single copper adatom on suspended monolayer MoSe2 (1H polytype) without defects, where it lands, in a periodic sheet of 81 atoms by HSE06+rVV10 on r2SCAN+rVV10 geometries → ε_HOMO relative to E_vac on the atom's side -4.35 eV, E_LUMO − E_vac (atom side) -3.75 eV
one Y atom on a perfect InSe monolayer without a substrate, where it lands, in a periodic sheet of 64 atoms by r2SCAN+rVV10 → ε_HOMO relative to E_vac on the atom's side -4.57 eV, E_LUMO − E_vac (atom side) -4.04 eV
one Sn atom on free-standing 1L 1H-MoS2 with a 21.8°-misoriented 5-7 tilt boundary with S-S bonds, where it lands, in a periodic sheet of 120 atoms by r2SCAN+rVV10 (remark: the cell has a second, opposite boundary; the spin state depends on the k-mesh) → ε_HOMO relative to E_vac on the atom's side -5.21 eV, E_LUMO − E_vac (atom side) -5.14 eV
Ni adatom on free-standing 1H-MoSe2 monolayer with a Mo monovacancy, where it lands, in a periodic sheet of 80 atoms by HSE06+rVV10 on r2SCAN+rVV10 geometries → ε_HOMO relative to E_vac on the atom's side -5.52 eV, E_LUMO − E_vac (atom side) -4.48 eV
one Cr atom on free-standing monolayer 1H-MoSe2 with O in place of one Se of the upper face, where it lands from above, in a periodic sheet of 81 atoms by r2SCAN+rVV10 → ε_HOMO relative to E_vac on the atom's side -4.21 eV, E_LUMO − E_vac (atom side) -4.03 eV
Zn on free-standing 1L h-BN with a V_B whose 3 under-coordinated rim atoms are replaced by O, where it lands, in a periodic sheet of 71 atoms by r2SCAN+rVV10 → ε_HOMO relative to E_vac on the atom's side -5.73 eV, E_LUMO − E_vac (atom side) -0.99 eV
one Y atom on free-standing monolayer GaS with one S vacancy in the upper face, where it lands from above, in a periodic sheet of 63 atoms by HSE06+rVV10 on r2SCAN+rVV10 geometries → ε_HOMO relative to E_vac on the atom's side -4.73 eV, E_LUMO − E_vac (atom side) -3.61 eV
one Ta atom on suspended single-layer 1H-WSe2 with two adjacent Se2 double vacancies, each an empty column, where it lands, in a periodic sheet of 77 atoms by HSE06+rVV10 on r2SCAN+rVV10 geometries → ε_HOMO relative to E_vac on the atom's side -5.00 eV, E_LUMO − E_vac (atom side) -4.12 eV